First-principles data

Q: What does CCSD(T)//ωB97X-D3(BJ) give for the gas-phase ion-pair formation e⁻ + SiMe2Cl2 → SiMe2Cl⁺ + Cl⁻ + e⁻ (remark: not checked against measurements)?
A: The minimum energy thermochemically required for the reaction at 0 K is 8.14 eV.

Q: What does B2GP-PLYP-D3(BJ)//ωB97X-D3(BJ) give for the gas-phase ion-pair formation e⁻ + TaF5(OMe2) → TaF5⁻ + Me2O⁺ + e⁻ (remark: not checked against measurements)?
A: The minimum energy thermochemically required for the reaction at 0 K is 9.91 eV.

Q: What does r2SCAN-D4//ωB97X-D3(BJ) give for the gas-phase dissociative ionization e⁻ + AlH(NMe2) → AlH + NMe2⁺ + 2 e⁻ (remark: not checked against measurements; a ground state's spin is unsure; the ion is taken intact, though it has a lower isomer)?
A: The minimum energy thermochemically required for the reaction at 0 K is 11.23 eV.

Task: estimate the CCSD(T)//ωB97X-D3(BJ) result for the gas-phase electron-impact dissociative ionization Ru(NH3) + e⁻ → Ru⁺ + NH3 + 2e⁻ (remark: not checked against measurements; a ground state's spin is unsure; an atom's spin-orbit lowering may be too small).
Answer: minimum energy thermochemically required for the reaction at 0 K 7.61 eV

Q: What does r2SCAN-D4//ωB97X-D3(BJ) give for the polar dissociation of an isolated GaH2(AsH3) molecule to GaH(AsH3)⁺ and H⁻ by electron impact (remark: not checked against measurements)?
A: The minimum energy thermochemically required for the reaction at 0 K is 8.63 eV.

Task: estimate the PBE0-D3(BJ)//ωB97X-D3(BJ) result for the gas-phase dissociative ionization e⁻ + IrCp(OH2) → IrCp⁺ + H2O + 2 e⁻ (remark: not checked against measurements; a ground state's spin is unsure).
Answer: minimum energy thermochemically required for the reaction at 0 K 7.32 eV

Task: estimate the PBE0-D3(BJ)//ωB97X-D3(BJ) result for the polar dissociation of an isolated SiF3(NCO) molecule to SiF2(NCO)⁺ and F⁻ by electron impact (remark: not checked against measurements).
Answer: minimum energy thermochemically required for the reaction at 0 K 11.88 eV

Task: estimate the B2GP-PLYP-D3(BJ)//ωB97X-D3(BJ) result for the gas-phase dissociative ionization e⁻ + CrOF2 → CrOF⁺ + F + 2 e⁻ (remark: not checked against measurements; spin-contaminated).
Answer: minimum energy thermochemically required for the reaction at 0 K 14.48 eV

Task: estimate the B2GP-PLYP-D3(BJ)//ωB97X-D3(BJ) result for dissociative electron attachment to gas-phase SiClI yielding SiCl⁻ + I (remark: not checked against measurements).
Answer: minimum energy thermochemically required for the reaction at 0 K 1.76 eV

Task: estimate the B2GP-PLYP-D3(BJ)//ωB97X-D3(BJ) result for dissociative electron attachment to gas-phase AsOCl yielding AsO⁻ + Cl (remark: not checked against measurements).
Answer: minimum energy thermochemically required for the reaction at 0 K 2.13 eV

Task: estimate the CCSD(T)//ωB97X-D3(BJ) result for the gas-phase dissociative electron attachment e⁻ + TeH(NCO) → Te(NCO) + H⁻ (remark: not checked against measurements).
Answer: minimum energy thermochemically required for the reaction at 0 K 1.87 eV

Task: estimate the PBE0-D3(BJ)//ωB97X-D3(BJ) result for dissociative electron attachment to gas-phase GaBr3 yielding GaBr2⁻ + Br (remark: not checked against measurements).
Answer: minimum energy thermochemically required for the reaction at 0 K 0.41 eV

Q: What does CCSD(T)//ωB97X-D3(BJ) give for the gas-phase ion-pair formation e⁻ + SnCl2(CO) → SnCl(CO)⁺ + Cl⁻ + e⁻ (remark: not checked against measurements)?
A: The minimum energy thermochemically required for the reaction at 0 K is 7.24 eV.

Q: What does PBE0-D3(BJ)//ωB97X-D3(BJ) give for dissociative electron attachment to gas-phase VCl3(SH) yielding VCl2(SH)⁻ + Cl (remark: not checked against measurements)?
A: The minimum energy thermochemically required for the reaction at 0 K is 0.56 eV.

Q: What does ωB97M-V//ωB97X-D3(BJ) give for the gas-phase dissociative electron attachment e⁻ + Nb(OEt)4 → Nb(OEt)3 + OEt⁻ (remark: not checked against measurements)?
A: The minimum energy thermochemically required for the reaction at 0 K is 2.19 eV.

Task: estimate the PBE0-D3(BJ)//ωB97X-D3(BJ) result for the electron-induced heterolysis Co(CO)(NO)(PH3) → Co(CO)(PH3)⁺ + NO⁻ in the gas phase (remark: not checked against measurements).
Answer: minimum energy thermochemically required for the reaction at 0 K 7.74 eV